* Sr4O(SeO3)Se2 (Pm, #6): r²SCAN nearest neighbours (O–Se) 1.71 Å, nearest neighbours (Sr–O) 2.32 Å, nearest neighbours (Sr–Se) 3.23 Å
* C15H15ClO6 (P21, #4): r²SCAN+rVV10 energy of formation -0.36 eV/atom
* C12H15N3O (P-1, #2): r²SCAN+rVV10 elastic constant (C24) 2.8 GPa, elastic constant (C25) 1.0 GPa, elastic constant (C26) 3.7 GPa, elastic constant (C34) -0.1 GPa, elastic constant (C35) 0.2 GPa, elastic constant (C36) -0.1 GPa
* Sr-Rh-Au compound Sr3RhAu2 (Pnma, #62): r²SCAN energy of formation -0.61 eV/atom
* barium zinc bismuth phosphide Ba2ZnBiP (P21/m, #11): r²SCAN+rVV10 shifted to the HSE06 gap refractive index at long wavelengths 3.21, electronic permittivity 10.3, refractive index at 589 nm 3.59, birefringence at long wavelengths 0.780, birefringence at 589 nm 0.291, onset of direct absorption at 1 per μm 1.18 eV
* Na4MgGe2Se6 (C2, #5): r²SCAN bulk modulus 30 GPa
* Lu2OsAg (Fm-3m): r²SCAN mean Bader basin volume (Lu) 14.3 Å³, mean Bader basin volume (Os) 28.9 Å³, mean Bader basin volume (Ag) 21.6 Å³
* zirconium copper phosphide Zr4Cu3P8 (P-4m2, #115): r²SCAN unscreened plasma energy of free electrons 4.51 eV, least unscreened plasma energy over polarisations 1.81 eV, lowest plasmon 19.15 eV, sunlight absorbed by an opaque piece 45 %, daylight through a 10 nm film 22 %, width of hyperbolic range 0.00 eV